DFT results

At the DFT (r2SCAN) level, Te_S in Pd3Sn2S2 [I213, no. 199] (1/8 substitution) shows a unit-cell edge length a of 8.306 Å, an avg. dopant–NN distance (3 neighbors) of 2.584 Å and a volume change per atom of 3.023 %.
According to DFT-LDA, MoPt2 [Immm, no. 71] (remark: doubtful: it includes the strain energy of another functional's geometry) has a formation energy of -0.4 eV/atom.
According to HISS, the (100) facet of PtAu3In2 [C2/m, no. 12] (d_slab = 19.0 Å) (remark: doubtful: it includes the strain energy of another functional's geometry) has a specific surface energy of 1.0 J/m².
At the MS-PBEl level, BiSb3Se8 [P1] shows a directionally averaged hole effective mass (harmonic mean) of 0.340 m0.
At the HSE12s level, the (110) facet of Ta2NbRu2Cu [P4mm, no. 99] (d_slab = 8.5 Å) shows a work function of 4.4 eV.
At the vdW-DF-cx level, the (010) facet of TiAu2Zn2 [Cmcm, no. 63] (d_slab = 8.6 Å) shows a theoretical VBM–CBM gap of 0.0 eV.
At the hybrid DFT (HSE06) level, Ag2Al2STe3 [C2, no. 5] shows an electron band mass of 0.17 m0.
At the PBEsol+SOC level, the (010) surface of NbFeP [Pnma] (3.6 Å film) shows a specific surface energy of 2.9 J/m².
At the DFT (r2SCAN) level, a (001)-cut slab of Fe2Ir5Ni2 (~11 Å thick, indexed on the ordered crystal's axes, outermost Fe replaced by Mn) shows a net spin moment of 0.8 μB per atom.
At the DFT (r2SCAN) level, Mg2Zn3Al2 [C2/m, no. 12] shows a shortest interatomic distance of 2.757 Å.
At the SCAN+rVV10 level, the (100) facet of Cd5SSe4 [I-4m2, no. 119] (d_slab = 6.4 Å) shows an ionization potential (IP) of 5.9 eV.
At the DD-r2SCANH level, S substituting for O in BaCuO6I [P312] (2.08% S) shows a theoretical largest Eg near the Fermi energy of 2.080 eV, a theoretical energy separation between the highest filled and lowest empty states of 2.080 eV, a net spin magnetization integrated over the cell of 14 μB and a maximum site-projected spin moment of 1.112 μB.
According to DFT (r2SCAN), neutral v_Zr in HfZrIr4Zn2 [P4/mmm, no. 123] (32-atom cell, μi = μi(pure element)) has a ΔEf of 5.2 eV.
At the hybrid DFT (HSE06) level, the (100) surface of CaMgP [I4/mmm] (4.1 Å film) shows a theoretical minimum direct energy gap of 0.790 eV.
According to r2SCAN+rVV10, the (100) facet of BaCaCdAs2 [Cmc21, no. 36] (d_slab = 8.8 Å) has a specific surface energy of 1.0 J/m².
At the r2SCAN+D3(BJ) level, Nb2MoWSe8 [Pm] shows a mean nearest-neighbour (NN) distance of niobium for a coordination number of 6 of 2.579 Å.
At the hybrid DFT (HSE06) level, the (111) facet of Ti3In [Pm-3m, no. 221] (d_slab = 11.9 Å) shows a theoretical VBM–CBM gap of 0.0 eV.
According to MACE-MPA-0 (machine-learned potential), a neutral Ga-on-Al antisite (next to 4 N) in Ga4Al2N5P [Cm] (36-atom cell, from the pure elements) has a ΔEf of 1.8 eV.
According to hybrid DFT (HSE06), PdTe5 [P2/m, no. 10] has a theoretical VBM–CBM gap of 0.0 eV.
At the mTASK level, neutral Cu_i in Mn2GeI6 [P-31m, no. 162] (27-atom host supercell) (remark: not the ground state) shows a net spin magnetization integrated over the cell of 29 μB and a maximum site-projected spin moment of 4.649 μB.
According to DFT (PBEsol), a neutral O vacancy (site 4 of 8) in W3MoO8 [Cm] (36-atom cell, from the pure elements) has a ΔEf of 5.2 eV.
According to BEEF-vdW, Ag4ZnIn2 [C2/m, no. 12] has a volume per atom of 21 Å^3/atom.
At the DFT (r2SCAN) level, Ge_Ga in La2GaN3 [C2/c, no. 15] (1/4 substitution) shows a unit-cell edge length a of 5.673 Å, a unit-cell edge length b of 10.99 Å, a lattice parameter c of 12.00 Å, an avg. dopant–NN distance (4 neighbors) of 1.874 Å and a volume change per atom of -0.086 %.
According to DFT (r2SCAN), V4AgTe8 [I-4m2, no. 119] has a density of states within about 0.4 eV of the Fermi energy of 0.485 states/eV per atom, a spin polarization P close to the Fermi level of 35.48 % and a maximum site-projected spin moment of 1.934 μB.